Calculated properties

Os4Pr3Ge13 in Pm-3n was studied in r²SCAN, where its Ge 4p orbital occupancy per atom equals 2.6 and its normalized first moment of the occupied Ge 4p projected density of states about E_F equals -3.38 eV.
Within r²SCAN, Al5Zn2 in C2/c is found to have a computed band-gap energy of 0.00 eV.
CdPrAsO in P4/nmm was studied in r²SCAN (remark: 4f levels left out), where its energy above the ground-state hull equals 0.0 meV atom⁻¹ and its density equals 6.96 g/cm³.
Within r²SCAN, ScFe2BC in Cmcm is found to have a Sc 3d orbital occupancy per atom of 1.8, a Fe 3d orbital occupancy per atom of 6.7, a normalized first moment of the occupied Fe 3d projected density of states about E_F of -2.89 eV, a B 2p orbital occupancy per atom of 2.7, a normalized first moment of the occupied B 2p projected density of states about E_F of -3.68 eV and a C 2p orbital occupancy per atom of 3.4.